1. CH2CH2OH adsorbed on Ir(111) precovered with 2.9 PF3 per nm², 1.03 nm² cell: rev-vdW-DF2 (remark: this method missed its lab check on clean surfaces) formation energy (against CH4(g), H2O(g) and H2(g)) 1.15 eV, change in adsorption energy from the clean surface (positive if weaker) 0.00 eV
2. SiFI3(ads) → SiI3(ads) + F(ads) on hexagonal MoSi2(10-11) (Si termination): r2SCAN+rVV10//rev-vdW-DF2 (remark: the same calculation in rev-vdW-DF2 missed its lab check) activation barrier from the adsorbed reactant 1.11 eV, energy of the transition state relative to the gas-phase reactant 0.42 eV
3. amorphous In-Ga oxide (In:Ga = 1:2), Ga atom (neighbours O at 1.82, 1.83, 1.84 and 1.97 Å; nearest metal Ga at 3.07 Å; 2.31 Å from the defect) at interstitial H (charge +1; as a hydroxyl; nearest metals Ga at 2.3 Å, In at 2.6 Å, In at 2.6 Å, Ga at 2.7 Å and Ga at 2.7 Å): LAK on r2SCAN geometries (remark: such values missed their lab check; a learned potential made the glass) quadrupole coupling C_Q of ⁷¹Ga 25.6 MHz, field-gradient asymmetry η 0.43
4. hydroxylated m-HfO2(-111) (2.3 terminal OH, 2.3 bridging OH and 2.3 H2O nm⁻²), reaction O-H* + WF6 → O-WF5* + HF (first ligand exchange), 1.31 nm² cell: rev-vdW-DF2//r2SCAN+rVV10 (remark: r2SCAN+rVV10 missed its lab check on barriers; a higher saddle may lie on the way; other bonds change too) overall barrier (largest rise from any state to a later one, desorption included) 1.17 eV
5. layered hexagonal (held flat) AlN with Si on 6.25% of the cation sites and compensating vacancies on 2.08% of the cation sites, clamped to the wurtzite phase's (0001) plane at -1% biaxial strain, one quasi-random Al44Si3N48 cell: r2SCAN+rVV10 (remark: not checked against measurements) lattice constant a 3.064 Å, lattice constant c 4.493 Å
6. ordered Hf0.5Zr0.5O2 in No. 7, nitrogen at an interstitial site, net spin 0 μB at charge +5 and 1 μB at charge +4, in a metastable form at charge +4: HISS (remark: one charge is never the lowest (negative U); an unsure charge correction; a lower structure may be missing; the host also self-traps holes; such values missed their lab check) vertical photoionization energy (hole release from charge +5) 5.88 eV
7. β-Si3N4, boron–hafnium complex (B_{Si}–Hf_{Si}), charge 0, spin 1/2, about Cs symmetry, nucleus: Si with 4 N at 1.73 to 1.75 Å, 3.31 Å from the atom with the most spin, mean of 2 alike: PBEsol on HSE06 geometries net spin on the atom (in its Voronoi cell) 0.001 electrons
8. the reaction TaBr* → Ta* + Br* on Si-terminated TaSi2(10-12) precovered with 3.9 Cl per nm², 1.53 nm² cell: r2SCAN+rVV10//rev-vdW-DF2 (remark: the same calculation in rev-vdW-DF2 missed its lab check on clean surfaces' barriers; only an estimate, as no saddle converged) energy of the transition state less that on the clean surface, both relative to the gas 0.80 eV
9. amorphous Ga-Zn oxide (Ga:Zn = 1:5), O atom (bonded to 4 Zn; 3.69 Å from the defect) at interstitial H (charge +1; as a hydroxyl; nearest metals Ga at 2.5 Å, Zn at 2.6 Å, Zn at 2.9 Å, Zn at 2.9 Å and Zn at 3.0 Å): HSE06 on r2SCAN geometries (remark: such values missed their lab check; a learned potential made the glass; the sign means little, as η is near 1) quadrupole coupling C_Q of ¹⁷O -2.14 MHz
10. β-ZrF4(100), ligand transfer F* + Al(CH3)2(OCH3) → OCH3* + AlF(CH3)2, which hands OCH3 to a top Zr atom (originally bonded to 6 F), 1.54 nm² cell: HSE06-D3(BJ)//r2SCAN+rVV10 (remark: not checked against measurements) adsorption energy before reaction (negative if bound) -2.36 eV, reaction energy (from the separated reactants to the separated products) -0.68 eV, reaction energy (from the separated reactants to the adsorbed products, before desorption) -2.44 eV, desorption energy of the gaseous product 1.76 eV
11. amorphous Ga-Zn oxide (Ga:Zn = 1:1), O atom (bonded to 1 Ga and 2 Zn at 1.83 to 1.92 Å), defect-free, quenched sample 7: HSE06 on r2SCAN geometries (remark: such values missed their lab check; a learned potential made the glass) quadrupole coupling C_Q of ¹⁷O 5.36 MHz
12. gas-phase abstraction Ru(PhEt)(chd) + F → Ru(cyclo[C(CH2CH2)CHCHCHCHCH])(chd) + HF, PhEt: ethylbenzene, chd: 1,3-cyclohexadiene: transition-state theory with Eckart tunneling on PBE0-D3(BJ)//ωB97X-D3(BJ) (remark: not checked against measurements; in ωB97M-V at 300 °C it's limited by collisions, so only an upper bound; overstated, as the saddle lies below the reactants) log10 of the rate constant in cm³ molecule⁻¹ s⁻¹ (100 °C, high-pressure limit) -9.3, log10 of the rate constant in cm³ molecule⁻¹ s⁻¹ (200 °C, high-pressure limit) -9.2, log10 of the rate constant in cm³ molecule⁻¹ s⁻¹ (300 °C, high-pressure limit) -9.2, log10 of the rate constant in cm³ molecule⁻¹ s⁻¹ (400 °C, high-pressure limit) -9.2
13. aqueous complexation of [Y(C2O4)(H2O)7]⁺ by C2O4²⁻ yielding [Y(C2O4)2(H2O)4]⁻ + 3 H2O, ligand, in any protonation state: oxalate: ωB97M-V/C-PCM//B3LYP-D4 with no outer waters (remark: the same calculation in ωB97M-V/SMD missed its lab check) log10 of the binding constant at 25 °C 21.4
14. cubic diamond (Fd-3m) with 3.12% substitution of C by B (dopant density 5.5×10²¹ cm⁻³), periodic array of neutral dopants, at the undoped r2SCAN lattice, no spin-orbit coupling: TASK on r2SCAN geometries (remark: not checked against measurements) band velocity relative to the undoped band's (corrected for the array's band folding, at the Fermi surface) 0.97, spectral weight kept by the unfolded band (at the Fermi surface) 86 %, share of the band on B (at the Fermi surface) 7.7 %, share of the band on the replaced atom before doping (at the Fermi surface) 3.1 %
15. amorphous In-Zn oxide (In:Zn = 5:1), O atom (neighbours In at 2.06 Å (which has 5 O), In at 2.10 Å (5 O), In at 2.15 Å (6 O)), defect-free, quenched sample 3, 1 eV broadening, energy scale calibrated to ZnO's measured peak: r2SCAN with half a core hole (remark: such values missed their lab check; a learned potential made the glass) onset of the O K-edge absorption (where the cross-section reaches 0.25 Mb) 530.77 eV, centroid of the O K-edge absorption (over 528 to 548 eV) 538.32 eV, peak energy of the O K-edge absorption (1st of 3 peaks) 533.1 eV, peak energy of the O K-edge absorption (2nd of 3 peaks) 537.8 eV, peak energy of the O K-edge absorption (3rd of 3 peaks) 541.1 eV
16. O vacancy with added 2 Cl near the interface of SiO2 on Si(001) (model 2), 0.8 Å into the Si from interface 1: TASK (remark: one site in one model; shallow levels aren't counted; includes a wider rearrangement of the stack) stable charge across the gap of Si 0.00 e